Calculated properties

| formula | symmetry | theory | Vzz(Li) [×10²¹ V/m²] | EFG asymmetry (Li) | absolute value of the nuclear quadrupole coupling constant of lithium [MHz] | maximum lithium nuclear quadrupole resonance (NQR) frequency [MHz] | Vzz(As) [×10²¹ V/m²] | EFG asymmetry (As) |
|---|---|---|---|---|---|---|---|---|
| LiPuO6As | P-1 | r2SCAN | 0.141 | 0.55 | 0.137 | 0.072 | -1.00 | 0.72 |